Computed values

- α-cristobalite SiO₂(101) surface with 4.9 single silanol groups per nm², band of the O-H stretch of weakly hydrogen-bonded OH bonded to Si (the 2nd highest in wavenumber of 3 such; one mode per cell) at the reacting site after the step Hf-O-H* + HfCl4 → Hf-O-HfCl3* + HCl (earlier: HfCl4 binds at O-H and loses Cl as HCl, then H2O replaces the grafted group's Cl with OH, releasing HCl (three times)), cell area 1.6 nm²: PBEsol (remark: the product may have lower forms) mean length of the stretching bonds 0.981 Å